Computed values

crystal & functional & remark & result \\
\hline
lone tin atom on a free-standing one-layer 1T-PtSe2 membrane with two Se vacancies, one in each face and as near each other as possible & RPBE on r2SCAN+rVV10 geometries & the same calculation in r2SCAN+rVV10 missed its lab check; may not be converged & most favourable site energy, adatom on the perfect sheet taken as zero -1.97 eV \\
single In atom on free-standing 1L 1H-MoS2 with one S vacancy in the upper face at ε = +4% (biaxial tension) & HSE06+rVV10 on r2SCAN+rVV10 geometries & the same calculation in r2SCAN+rVV10 missed its lab check & most favourable site energy, adatom on the perfect sheet taken as zero -1.16 eV; energy relative to an adatom on the pristine sheet at the transition state for passing through 2.96 eV \\
one Cr atom on free-standing graphene with a single C vacancy under 2% biaxial tensile strain & HSE06+rVV10 on r2SCAN+rVV10 geometries & the same calculation in r2SCAN+rVV10 missed its lab check & most favourable site energy, adatom on the perfect sheet taken as zero -5.92 eV; energy relative to an adatom on the pristine sheet at the transition state for passing through -3.33 eV \\
single Cl atom on free-standing graphene with a six-atom, one-ring hole whose 6 edge atoms are each terminated by one H & RPBE-D3(0) on r2SCAN+rVV10 geometries & barely checked against measurements & energy of the most stable site referenced to the pristine-sheet adatom -0.70 eV \\